DFT results

Task: estimate the PBEsol+D3(BJ) result for TiSe (titanium monoselenide) (P6₃/mmc).
Answer: lowest zone-center optical phonon frequency (negative if imaginary) 185.1 cm^-1

Task: estimate the PBEsol result for Cd3HgTe4 (R3m) (at 0.5 GPa).
Answer: lowest zone-center optical phonon frequency (negative if imaginary) 19.45 cm^-1

Q: What does HISS give for Ag₃PS₄ (silver thiophosphate) (Pmn2₁) ((001)-plane biaxial strain: +1.5%)?
A: The lowest zone-center optical phonon frequency (negative if imaginary) is 29.86 cm^-1.

Task: estimate the PBEsol result for B5As2Sb3 (Imm2).
Answer: lowest zone-center optical phonon frequency (negative if imaginary) 102.2 cm^-1

Q: What does PBEsol give for B20 nickel monosilicide (P2₁3)?
A: The lowest zone-center optical phonon frequency (negative if imaginary) is 116.4 cm^-1.

Task: estimate the PBEsol result for MgC₂ (magnesium acetylide) (C2/m).
Answer: lowest zone-center optical phonon frequency (negative if imaginary) 155.2 cm^-1, average high-frequency dielectric constant 4.697 and direction-averaged n(0) 2.167

Task: estimate the B3LYP+SOC result for CdI₄Li₂ (I4̄2m).
Answer: lowest zone-center optical phonon frequency (negative if imaginary) 37.59 cm^-1

Task: estimate the r2SCAN result for FeCu4S4 (I-42m) (+2% uniaxial strain along [001]).
Answer: lowest zone-center optical phonon frequency (negative if imaginary) 85.27 cm^-1

Task: estimate the PET-OMat-S (machine-learned potential) result for delta′-dititanium nitride.
Answer: lowest zone-center optical phonon frequency (negative if imaginary) 207.5 cm^-1

Q: What does r2SCAN give for TiNi (nitinol) (P4/nmm)?
A: The lowest zone-center optical phonon frequency (negative if imaginary) is 148.7 cm^-1.

Q: What does PBEsol give for HgMgTe₄Zn₂ (I4̄)?
A: The lowest zone-center optical phonon frequency (negative if imaginary) is 36.21 cm^-1.

Task: estimate the SevenNet-l3i5 (machine-learned potential) result for CdIn₂O₆Pb (R3).
Answer: lowest zone-center optical phonon frequency (negative if imaginary) 89.83 cm^-1

Q: What does r2SCAN give for Au₅Pt (P4/mmm)?
A: The lowest zone-center optical phonon frequency (negative if imaginary) is 35.08 cm^-1.

Q: What does r2SCAN give for Br₄Cl₂NaTeTl (C2)?
A: The lowest zone-center optical phonon frequency (negative if imaginary) is 13.13 cm^-1.

Task: estimate the PBEsol result for Au₂BiIn (Pm) (at 8 gigapascals).
Answer: lowest zone-center optical phonon frequency (negative if imaginary) 35.37 cm^-1

Task: estimate the PBEsol result for GaInN₂ (P3m1) (-2% strain applied along the [0001] axis).
Answer: lowest zone-center optical phonon frequency (negative if imaginary) 105.7 cm^-1